Calculated properties

When a surface O atom (bonded to 3 Hf; 4.7 Å below the adsorbate-free surface's top heavy atom; one of 2 alike) beside intact adsorbed MgCp2 on fluorinated m-HfO$_2$($\bar{1}$11) slab with 18.3 F atoms per nm² of surface (coverage 0.76 per nm²) is calculated with HSE06 ΔSCF on r2SCAN+rVV10 geometries (remark: its lab check passed, but had no case like this; the surface is metastable, as it has a lower form; partly dissociated, with a bond stretched by over 18%; a bond of the surface opens), the O 1s binding energy (referenced to the vacuum level of the adsorbate-free surface, calibrated to one measured line) is 537.48 eV and the oxygen 1s core-electron binding energy shift (ΔCEBE) from the same level in the substrate is -0.46 eV. We ran PBEsol ΔSCF on r2SCAN+rVV10 geometries on a surface O atom (bonded to 2 Ga, and to B of the adsorbate; level with the adsorbate-free surface's top heavy atom) beside reacted BCl3 (split into BCl2 (on Ga and O) and Cl (on Ga)) on bare β-Ga$_2$O$_3$ (010) surface (coverage 0.73 per nm²) (remark: its lab check passed, but had no case like this; the surface is metastable, as it has a lower form; other products may be lower) and found that its O 1s binding energy (referenced to the vacuum level of the adsorbate-free surface, calibrated to one measured line) is 537.91 eV and its oxygen 1s core-electron binding energy shift (ΔCEBE) from the same level in the substrate is 1.48 eV. We ran r2SCAN ΔSCF on r2SCAN+rVV10 geometries on an O atom (in H5O3Si2; bonded to O and Si; accepting an H bond from O) of the adsorbed product of the step O-SiH2(SiH3)* + O3 → O-SiH(SiH3)(OOOH)* (earlier: Si3H8 binds at O-H and loses SiH3 as SiH4) on α-cristobalite SiO2(101) with 4.9 single silanols per nm² (coverage 0.61 per nm²) (remark: its lab check passed, but had no case like this; the product may have lower forms; less sure, as electrons probably drifted into a level that the hole pulls down) and found that its O 1s binding energy (referenced to the vacuum level of the adsorbate-free surface, calibrated to one measured line) is 538.48 eV, its oxygen 1s core-electron binding energy shift (ΔCEBE) from the same level in the substrate is 0.51 eV and its screening component of the substrate-referenced oxygen 1s binding-energy shift is -0.64 eV. When an O atom (in C6H15O3Ti; bonded to C and Ti; one of 2 alike) of the adsorbed product of the step O-Ti(OiPr)3* + H2O → O-Ti(OH)(OiPr)2* + iPrOH (earlier: Ti(OiPr)4 binds at O-H and loses OiPr as iPrOH) on amorphous Ta2O5 with 4.7 OH per nm² (coverage 0.79 per nm²) is calculated with HSE06 ΔSCF on r2SCAN+rVV10 geometries (remark: its lab check passed, but had no case like this; one small patch, and a learned potential made the glass; the surface is metastable, as it has a lower form; the product may have lower forms), the O 1s binding energy (referenced to the vacuum level of the adsorbate-free surface, calibrated to one measured line) is 535.54 eV and the oxygen 1s core-electron binding energy shift (ΔCEBE) from the same level in the substrate is 0.22 eV. When a surface O atom (bonded to Ti, and to Ti of the adsorbate; 0.3 Å above the adsorbate-free surface's top heavy atom) beside the adsorbed product of the step O-Ti(OEt)3* + H2O → O-Ti(OH)(OEt)2* + EtOH (earlier: Ti(OEt)4 monomer binds at O-H and loses OEt as EtOH) on (001)-oriented anatase TiO$_2$ after surface hydroxylation (4.7 × 10¹⁴ terminal OH groups/cm²) (coverage 0.78 per nm²) is calculated with r2SCAN ΔSCF on r2SCAN+rVV10 geometries (remark: its lab check passed, but had no case like this; the real surface's full reconstruction is left out; the product may have lower forms), the O 1s binding energy (referenced to the vacuum level of the adsorbate-free surface, calibrated to one measured line) is 535.34 eV, the oxygen 1s core-electron binding energy shift (ΔCEBE) from the same level in the substrate is -0.31 eV, the initial-state component of the O 1s binding energy shift with respect to the substrate line is -0.56 eV and the screening component of the substrate-referenced oxygen 1s binding-energy shift is 0.25 eV. When a surface O atom (bonded to 3 Y, and to Mo of the adsorbate; 0.2 Å below the adsorbate-free surface's top heavy atom) beside reacted MoO2Cl2 (split into ClMoO2 (on O and Y) and Cl (on Y)) on fluorinated bixbyite Y$_2$O$_3$(111) with a bridging fluorine density of 3.1 × 10¹⁴ cm⁻² (coverage 0.52 per nm²) is calculated with PBEsol ΔSCF on r2SCAN+rVV10 geometries (remark: its lab check passed, but had no case like this; other products may be lower), the O 1s binding energy (referenced to the vacuum level of the adsorbate-free surface, calibrated to one measured line) is 536.59 eV and the oxygen 1s core-electron binding energy shift (ΔCEBE) from the same level in the substrate is 2.37 eV. When a surface O atom (bonded to H and 2 Zr, and to Hf of the adsorbate; level with the adsorbate-free surface's top heavy atom) beside the adsorbed product of the step O-H* + Hf(NMe2)4 → O-Hf(NMe2)3* + HNMe2 on hydroxylated monoclinic ZrO2(001), with 7.5 bridging OH per nm² (coverage 0.93 per nm²) is calculated with PBEsol ΔSCF on r2SCAN+rVV10 geometries (remark: its lab check passed, but had no case like this; the product may have lower forms), the O 1s binding energy (referenced to the vacuum level of the adsorbate-free surface, calibrated to one measured line) is 536.90 eV and the oxygen 1s core-electron binding energy shift (ΔCEBE) from the same level in the substrate is 1.77 eV. When an O atom (bonded to C and Si; accepting an H bond from N, accepting an H bond from O) of intact adsorbed (3-aminopropyl)triethoxysilane on OH-terminated amorphous Al$_2$O$_3$ (7.2 OH nm⁻²) (coverage 0.45 per nm²) is calculated with PBEsol ΔSCF on r2SCAN+rVV10 geometries (remark: its lab check passed, but had no case like this; one small patch, and a learned potential made the glass; the surface is metastable, as it has a lower form), the O 1s binding energy (referenced to the vacuum level of the adsorbate-free surface, calibrated to one measured line) is 537.74 eV and the oxygen 1s core-electron binding energy shift (ΔCEBE) from the same level in the substrate is 1.70 eV.